crystal & case & functional & remark & result \\
\hline
V_O with added S near the a-HfO$_2$/a-InGaZn$_4$O$_7$ interface & 0.2 Å into the a-HfO$_2$ from interface 1 & HISS & one site in one model; includes a wider rearrangement of the stack; the same calculation in HSE06 missed its lab check & ε(+4/0) − E$_{VBM}$, a-InGaZn$_4$O$_7$ 2.87 eV \\
an O vacancy near the interface of amorphous Al2O3 on amorphous InGaZn4O7 & 1.3 Å into the amorphous Al2O3 from interface 2, at a site bonded to 2 Al + 1 In & HSE06 & one site in one model; one charge is only metastable; includes a wider rearrangement of the stack; a lower structure may be missing; this method missed its lab check & ε(+2/0) − E$_{VBM}$, a-InGaZn$_4$O$_7$ 3.39 eV; trap depth below the conduction band of amorphous InGaZn$_4$O$_7$, +2/0 transition -0.92 eV; ε(+2/0) − E$_{VBM}$, a-Al$_2$O$_3$ 3.42 eV; trap depth below the conduction band of amorphous Al$_2$O$_3$, +2/0 transition 2.02 eV \\